First-principles data

| crystal | space group | case | functional | remark | vacuum work function [eV] |
|---|---|---|---|---|---|
| (100)-oriented MnNi3 surface | I4/mmm | 3.5 Å film | DFT-PBEsol | - | 4.7 |
| (110)-oriented PdNi2Sn4 surface | C2/m | 11.6 Å film | HSE12s | - | 4.5 |
| (010)-oriented IrBiP surface | P2_1/c | 9.4 Å film | DFT-HSE06 | doubtful | 4.6 |
| (100)-oriented Mn4Co3Ni surface | I4/mmm | 8.0 Å film | DFT-PBEsol | - | 4.8 |
| (100)-oriented HfWTi2O8 surface | Cmmm | 9.9 Å film | MS-B86bl | doubtful: the cells may differ in a second way, such as a distortion that only some of them made, so their differences needn't come from the stated change | 4.0 |
| HfTi2Te6 | - | Bi-on-Ti substitution in a sheet, 1 in 8 | DFT-r2SCAN | - | 5.1 |
| (100)-oriented LaRuPdSi2 surface | I-4m2 | 6.2 Å film | r2SCAN+SOC | - | 3.8 |
| (110)-oriented Sr3YZn4 surface | P4/mmm | 13.2 Å film | r2SCAN+D3(BJ)-ATM | - | 3.0 |
| Y2TeSe | P63/mmc | (11-20) surface, 10.2 Å film | DFT-r2SCAN | - | 2.8 |
| (100)-oriented SrMgAu5 surface | I-4m2 | 14.3 Å film | rev-vdW-DF2 | - | 4.7 |
| CaAu2Si2 | - | thin film exposing the (100) face, about 11 Å thick, with Ni for the outermost Au | DFT-PBEsol | - | 4.1 |
| (11-20)-oriented V3Mo2 surface | R-3m | 6.3 Å film | DFT (LDA) | - | 4.5 |
| MgPdAu6 | I4/mmm | (100) surface, 6.0 Å film | DFT-PBEsol | - | 4.9 |
| (100)-oriented Nb2WTiO8 surface | Cmmm | 10.2 Å film | DFT-HSE06 | - | 3.9 |
| (110)-oriented Rh5Pd surface | P4/mmm | 7.6 Å film | optPBE-vdW | - | 5.3 |
| (10-10)-oriented BaRh2Sn surface | P6_3/mmc | 3.9 Å film | DFT-HSE06 | - | 2.7 |